First-principles data

- (10-10) Rh7Co2 surface [P-31m, #162], film thickness 7.9 Å: hybrid DFT (HSE06) (remark: not the ground state) density of states within about 0.2 eV of the Fermi energy 0.563 states/eV per atom, spin polarization near the Fermi level -14.47 %, maximum atom-resolved spin moment 2.546 μB
- AgCuBiO4 [Imma, #74]: GAM density of states within about 0.4 eV of the Fermi energy 0.269 states/eV per atom, spin polarization near the Fermi level 24.85 %, maximum atom-resolved spin moment 0.459 μB
- Ta4IrCo [P4/mcc, #124]: DFT-PBEsol elastic stiffness c33 431.1 GPa, elastic stiffness c44 82.07 GPa, Poisson's ratio from the Hill-averaged bulk and shear moduli 0.347, polycrystalline longitudinal elastic wave velocity vl 4.643 km s⁻¹, isotropic aggregate VS 2.245 km s⁻¹, Debye characteristic temperature from elastic data 297.6 K
- (110) LaZnSi surface [I41md, #109], film thickness 4.5 Å: DFT-PBEsol vacuum work function 3.2 eV
- ScSi2TaO8 [I-4, #82]: hybrid DFT (HSE06) computed largest spacing between adjacent energy levels near the Fermi level 5.225 eV, computed electronic gap between occupied and empty levels 5.225 eV
- Rh4Co [I4/mmm]: DFT (r2SCAN) computed band gap 0.0 eV
- (100) Rb3O4F surface [I4/mmm, #139], film thickness 6.1 Å: DFT-PBEsol density of states within about 0.2 eV of the Fermi energy 1.671 states/eV per atom
- L12 Pt3In [Pm-3m, #221], Ge atom occupying an In lattice site, substitution level 1/8: DFT (r2SCAN) energy of substitution 0.8 eV
- Mg4As3 [I-43d], Ag substituting for Mg, 1 in 16: DFT (LDA) density of states within about 0.4 eV of the Fermi energy 0.108 states/eV per atom
- TiTaCo2 [P4/mmm, #123]: hybrid DFT (HSE06) (remark: doubtful: it includes the strain energy of another functional's geometry) ΔEf 0.0 eV atom⁻¹
- In3Te4 [P-43m, #215], Sn atom occupying an In lattice site, substitution level 1/12: DFT-PBEsol density of states within about 0.4 eV of the Fermi energy 0.437 states/eV per atom
- ordered TiSi0.75Ge0.25 [P2/m, #10]: DFT-PBEsol density of states within about 0.4 eV of the Fermi energy 0.581 states/eV per atom
- La3Au3Sb4 [I-43d, #220], Bi atom occupying a Sb lattice site, substitution level 1/16: hybrid DFT (HSE06) unit cell dimension a 10.18 Å, average distance from the dopant site to its 3 nearest neighbors 2.917 Å, relative change in mean atomic volume 0.341 %
- (110) Cd2ZnSSe2 surface [Cmc21, #36], film thickness 18.6 Å: r2SCAN+D4 E_vac − E_VBM 5.7 eV
- MgSc4Al5 [P4/mmm, #123]: DFT (r2SCAN) unit cell dimension a 3.190 Å, unit-cell parameter c 18.79 Å, ρ 2.944 g/cm3, mean nearest-neighbour distance 2.928 Å, minimum distance between any two atoms 2.882 Å
- Y2IrNi3As4 [P-4m2]: DFT (r2SCAN) density of states within about 0.4 eV of the Fermi energy 0.471 states/eV per atom
- Sr2LuBiO6 [R-3, #148], Sn atom occupying a Bi lattice site, substitution level 1/4: hybrid DFT (HSE06) computed largest spacing between adjacent energy levels near the Fermi level 3.190 eV, computed electronic gap between occupied and empty levels 0.000 eV, total spin moment per cell 1 μB, maximum atom-resolved spin moment 0.115 μB
- (110) TaPt surface [P4/nmm, #129], film thickness 7.1 Å: SCAN+rVV10 (remark: doubtful) density of states within about 0.2 eV of the Fermi energy 0.669 states/eV per atom
- ZnTiN2 [I-42d, #122], neutral missing Zn atom, 40-atom host supercell: r2SCAN+D3(BJ)-ATM total spin moment per cell 2 μB, maximum atom-resolved spin moment 0.272 μB
- CoGa2 [I4/mmm], (100) surface, 5.9 Å film: r2SCAN+rVV10 specific surface energy 1.6 J m-2
- ordered V3W0.5Mo0.5 [P4/mmm, #123]: hybrid DFT (HSE06) density of states within about 0.4 eV of the Fermi energy 1.114 states/eV per atom
- (110) W2MoCo3 surface [Pmm2, #25], film thickness 8.5 Å: AM05 vacuum work function 4.5 eV
- Ba3Rh2BiO9 [P-3m1, #164], neutral missing Rh atom, 30-atom host supercell: TM (remark: doubtful: the moment doesn't fit the electron count, so bands are partly filled on this k-mesh) total spin moment per cell 6.786 μB, maximum atom-resolved spin moment 1.338 μB
- NaGeSbO5 [C2/c, #15]: N12 computed largest spacing between adjacent energy levels near the Fermi level 2.383 eV, computed electronic gap between occupied and empty levels 2.383 eV